DFT results

Compound; Symmetry; Theory; Magnetization M [μ_B/atom]
Sr2CrNbO6 (strontium chromium niobium oxide); P6_3/mmc; r²SCAN+U; 0.00